Simulation summary

compound	space group	system	functional	remark	result
Al2SrTe4	Cccm	-	r²SCAN	-	unit-cell edge length a 6.756 Å; cell length b 11.85 Å; c-axis length 11.89 Å
Au4Cu2Sr3	C2/m	-	r²SCAN	-	unit-cell edge length a 11.37 Å; cell length b 4.532 Å; c-axis length 8.902 Å
hafnium disulphide	I41/amd	substitutional Sb on the S site (Sb_S), site fraction 1/16	GGA-PBEsol	-	unit-cell edge length a 7.172 Å; c-axis length 10.35 Å; mean distance between the dopant and its 3 nearest neighbours 2.947 Å; per-atom volume change ΔV/V0 -0.091 %
L21 Fe2MnSi	-	substitutional In on the Fe site (In_Fe), In doping level: 6.25%	GGA-PBEsol	-	unit-cell edge length a 5.584 Å; mean distance between the dopant and its 8 nearest neighbours 2.547 Å; per-atom volume change ΔV/V0 3.543 %
In3Ga3As2Sb4	Pmm2	Al substituting for Ga (site 1 of 3), 1 in 6	r²SCAN	-	unit-cell edge length a 4.382 Å; cell length b 4.383 Å; c-axis length 18.61 Å; mean distance between the dopant and its 4 nearest neighbours 2.673 Å; per-atom volume change ΔV/V0 -0.006 %
Cu3Sn	P63/mmc	substitutional Sc on the Sn site (Sc_Sn), site fraction 1/6	r²SCAN	-	unit-cell edge length a 5.513 Å; c-axis length 4.268 Å; mean distance between the dopant and its 12 nearest neighbours 2.762 Å; per-atom volume change ΔV/V0 0.027 %
SrIr5Zn7	C2	Mg substituting for Zn (next to 4 Ir and 6 Zn), 1 in 14	r²SCAN	-	unit-cell edge length a 10.44 Å; cell length b 8.558 Å; c-axis length 5.503 Å; mean distance between the dopant and its 10 nearest neighbours 2.745 Å; per-atom volume change ΔV/V0 0.946 %
AgPd2Zn	P4/mmm	-	r²SCAN	-	unit-cell edge length a 2.949 Å; c-axis length 6.891 Å
CuGaMn	P-62m	-	GGA-PBEsol	-	unit-cell edge length a 6.977 Å; c-axis length 2.715 Å
Au2Si	Fm-3m	substitutional As on the Si site (As_Si), site fraction 1/16	r²SCAN	-	unit-cell edge length a 6.007 Å; mean distance between the dopant and its 8 nearest neighbours 2.763 Å; per-atom volume change ΔV/V0 0.945 %
GaOY3	Cmcm	-	r²SCAN	-	unit-cell edge length a 3.690 Å; cell length b 12.26 Å; c-axis length 9.358 Å
BaSrCa2Sb2O	I4mm	-	r²SCAN	-	unit-cell edge length a 4.842 Å; c-axis length 17.47 Å
MnTa	Pm-3m	-	r²SCAN	-	unit-cell edge length a 3.045 Å; ρ 13.88 g cm⁻³; mean nearest-neighbour (NN) spacing 2.637 Å; separation of the closest pair of atoms 2.637 Å
Al2InN6Sc3	Pmmm	substitutional Hg on the Al site (Hg_Al), site fraction 1/8	r²SCAN	-	unit-cell edge length a 3.124 Å; cell length b 4.465 Å; c-axis length 9.393 Å; mean distance between the dopant and its 6 nearest neighbours 2.400 Å; per-atom volume change ΔV/V0 2.533 %
tetragonal strontium hafnate	I4/mcm	substitutional Mg on the Hf site (Mg_Hf), site fraction 1/8	r²SCAN	-	unit-cell edge length a 5.736 Å; c-axis length 8.284 Å; mean distance between the dopant and its 6 nearest neighbours 2.076 Å; per-atom volume change ΔV/V0 -0.348 %
MnGaGe	P4/nmm	Pb substituting for Ge, 1 in 8	GGA-PBEsol	-	unit-cell edge length a 3.921 Å; c-axis length 5.799 Å; mean distance between the dopant and its 9 nearest neighbours 2.765 Å; per-atom volume change ΔV/V0 3.117 %
BaNi2SbSn	P4/nmm	-	r²SCAN	-	unit-cell edge length a 4.549 Å; c-axis length 10.57 Å
NbV2	Fd-3m	substitutional Mo on the Nb site (Mo_Nb), site fraction 1/8	r²SCAN	-	unit-cell edge length a 7.108 Å; mean distance between the dopant and its 16 nearest neighbours 2.965 Å; per-atom volume change ΔV/V0 -0.768 %
rocksaline MgMoN2	-	substitutional Ga on the Mo site (Ga_Mo), Ga doping level: 25%	r²SCAN	doubtful: the cells may differ in a second way, such as a distortion that only some of them made, so their differences needn't come from the stated change	unit-cell edge length a 2.924 Å; c-axis length 10.51 Å; mean distance between the dopant and its 6 nearest neighbours 2.084 Å; per-atom volume change ΔV/V0 0.499 %
Al3As8In5	Cm	substitutional Ge on the Al site (Ge_Al) (site 2 of 3), site fraction 1/6	r²SCAN	-	unit-cell edge length a 27.54 Å; cell length b 4.231 Å; c-axis length 7.292 Å; mean distance between the dopant and its 4 nearest neighbours 2.543 Å; per-atom volume change ΔV/V0 0.925 %
L10 NiPt	P4/mmm	Ir substituting for Pt, 1 in 16	GGA-PBEsol	-	unit-cell edge length a 2.680 Å; c-axis length 3.563 Å; mean distance between the dopant and its 12 nearest neighbours 2.607 Å; per-atom volume change ΔV/V0 -0.363 %
Au3Cu	Pm-3m	Hf substituting for Au, 1 in 24	r²SCAN	-	unit-cell edge length a 4.021 Å; mean distance between the dopant and its 12 nearest neighbours 2.832 Å; per-atom volume change ΔV/V0 0.678 %
rhombohedral potassium niobium oxide	-	substitutional Ge on the Nb site (Ge_Nb), site fraction 1/7	r²SCAN	-	unit-cell edge length a 5.617 Å; c-axis length 6.878 Å; mean distance between the dopant and its 6 nearest neighbours 1.921 Å; per-atom volume change ΔV/V0 -3.719 %
Cd10SSe5Te4	P1	-	r²SCAN	-	unit-cell edge length a 4.445 Å; cell length b 7.683 Å; c-axis length 18.30 Å
CoAl11	P-3m1	Ni substituting for Co, 1 in 4	GGA-PBEsol	-	unit-cell edge length a 2.824 Å; c-axis length 26.94 Å; mean distance between the dopant and its 6 nearest neighbours 2.427 Å; per-atom volume change ΔV/V0 0.114 %
PbTe2Zn	R3m	-	HSE06+D3	-	unit-cell edge length a 4.346 Å; c-axis length 25.82 Å; ρ 6.225 g cm⁻³; mean nearest-neighbour (NN) spacing 2.771 Å; mean interlayer distance 8.606 Å
nickel disulfide	-	substitutional Pt on the Ni site (Pt_Ni) in a sheet, site fraction 1/8	r²SCAN	-	unit-cell edge length a 5.211 Å; cell length b 5.327 Å; thickness excluding van der Waals radii 1.378 Å; mean distance between the dopant and its 4 nearest neighbours 2.289 Å; change in the in-plane area per atom 1.225 %
Hf2Ta2AlC3	P63/mmc	Ga substituting for Al, 25% Ga	r²SCAN	-	unit-cell edge length a 3.192 Å; c-axis length 24.34 Å; mean distance between the dopant and its 12 nearest neighbours 3.002 Å; per-atom volume change ΔV/V0 -0.143 %
P2Se	P21/m	substitutional S on the P site (S_P) (next to 3 P), site fraction 1/16	r2SCAN+D3(BJ)	-	unit-cell edge length a 5.353 Å; cell length b 3.368 Å; c-axis length 7.436 Å; mean distance between the dopant and its 3 nearest neighbours 2.427 Å; per-atom volume change ΔV/V0 0.804 %
CuGeSe7Y3	P63	substitutional Pb on the Cu site (Pb_Cu), site fraction 1/4	r²SCAN	-	unit-cell edge length a 10.20 Å; c-axis length 6.441 Å; mean distance between the dopant and its 3 nearest neighbours 2.786 Å; per-atom volume change ΔV/V0 2.781 %
BaO6Sc2Sr2	I4/mmm	substitutional Mg on the Sr site (Mg_Sr), site fraction 1/6	r²SCAN	-	unit-cell edge length a 4.073 Å; c-axis length 20.75 Å; per-atom volume change ΔV/V0 -0.819 %
BGaSb2	R3m	substitutional Sn on the Ga site (Sn_Ga), Sn doping level: 25%	GGA-PBEsol	-	unit-cell edge length a 4.014 Å; c-axis length 20.43 Å; mean distance between the dopant and its 4 nearest neighbours 2.741 Å; per-atom volume change ΔV/V0 3.300 %